1. Ba4In2Te2S5 (P4/mbm), In 3d core level, reference: indium, in space group 139: r2SCAN VBM-referenced binding energy (BE) 443.92 eV, BE shift 0.02 eV, initial-state term of the binding energy shift ΔEB -0.84 eV, final-state contribution to the core-level shift 0.87 eV